Computed values

Task: estimate the SCAN+rVV10 result for Mg$_{2}$Cd$_{2}$HgSeTe$_{4}$ (space group Cm, #8).
Answer: calculated energy gap 1.11 eV

Q: What does SCAN give for RbYTe2 (space group P-3m1)?
A: The calculated energy gap is 1.75 eV.

Q: What does HSE06+D3 give for Sr$_{2}$SeI$_{2}$ (space group P$\bar{3}$m1, #164)?
A: The calculated energy gap is 3.86 eV.

Task: estimate the MS-B86bl result for InGaSSe (space group P3m1, #156) (-1.5% (0001) biaxial strain).
Answer: calculated energy gap 1.21 eV

Task: estimate the HISS result for CaCoOS (space group Cmc2$_{1}$, #36) ([010], [100] shear strain component = +3%).
Answer: calculated energy gap 4.06 eV

In experiments on PbO (α, P4/nmm) at ambient pressure, the band gap is 1.96 eV (direct).
Q: What does hybrid DFT (HSE06) give for PbO (space group Pnma, #62) (at p = 1 GPa)?
A: The calculated energy gap is 2.47 eV.

Q: What does evGW0@PBEsol give for TlInO$_{2}$ (space group R$\bar{3}$m, #166)?
A: The calculated energy gap is 1.29 eV.

Q: What does hybrid DFT (HSE06) give for BaRuFeO$_{6}$ (space group P312, #149) (remark: doubtful)?
A: The calculated energy gap is 1.35 eV.

Task: estimate the PBEsol+DMFT result for WTi$_{3}$C$_{4}$ (space group Amm2, #38).
Answer: calculated energy gap 0.00 eV

Task: estimate the DFT-LDA result for SrCO$_{3}$ (space group P2$_{1}$/m, #11).
Answer: calculated energy gap 4.35 eV

Q: What does PBEsol+DMFT give for Co$_{2}$RuSi$_{2}$ (space group Fmmm, #69)?
A: The calculated energy gap is 0.00 eV.

Q: What does DFT (PBEsol) give for Al$_{3}$PAsSb (space group P3m1, #156) (+2.4% (11$\bar{2}$0) biaxial strain, out-of-plane dimension fixed)?
A: The calculated energy gap is 0.32 eV.